Calculations on As on C's site in C (Fd-3m) (charge 0, spin 1/2, about C3v symmetry, nucleus: C with 4 C at 1.54 to 1.56 Å, 2.96 Å from the atom with the most spin, mean of 3 alike) with r2SCAN on HSE06 geometries (remark: the cell is far too small for this state; in a test radical the isotropic part was over 25% off the all-electron value) yield an isotropic ¹³C hyperfine coupling constant of 38.5 MHz and a dipolar ¹³C hyperfine coupling constant T (A∥ = a_iso + 2T) of 0.89 MHz.
With DD-PBE0 on HSE06 geometries, we obtain for interstitial Ti in 4H-SiC (P63mc) (4H polytype, charge 0, spin 1, about Cs symmetry, nucleus: C with 4 Si at 1.83 to 1.98 Å and 1 Ti at 2.13 Å, 2.13 Å from the atom with the most spin) (remark: the ground state is unsure) an isotropic ¹³C hyperfine coupling constant of -3.83 MHz, a dipolar ¹³C hyperfine coupling constant T (A∥ = a_iso + 2T) of -1.91 MHz and a net unpaired spin inside the atomic Voronoi polyhedron of 0.123 electrons.
With DD-PBE0 on HSE06 geometries, we obtain for Zn on Si's site next to interstitial C in diamond cubic Si (Fd-3m) (charge -1, spin 1/2, about C2v symmetry, nucleus: C with 2 Si at 1.79 to 1.80 Å and 1 Zn at 1.94 Å, part of the defect and with the most spin) (remark: a lower, rearranged state exists) an isotropic ¹³C hyperfine coupling constant of 44.7 MHz, a dipolar ¹³C hyperfine coupling constant T (A∥ = a_iso + 2T) of 44.0 MHz and a net unpaired spin inside the atomic Voronoi polyhedron of 0.510 electrons.
With PBEsol on HSE06 geometries, we obtain for Si(Hf)–C(O) in m-HfO2 (charge +3, spin 1/2, on the O site with 3 Hf at a mean 2.08 Å, about C1 symmetry, nucleus: C with 2 O at 1.33 to 1.38 Å, 1 Si at 1.84 Å and 1 Hf at 2.71 Å, part of the defect and with the most spin) an isotropic ¹³C hyperfine coupling constant of 86.1 MHz, a dipolar ¹³C hyperfine coupling constant T (A∥ = a_iso + 2T) of 48.0 MHz and a net unpaired spin inside the atomic Voronoi polyhedron of 0.504 electrons.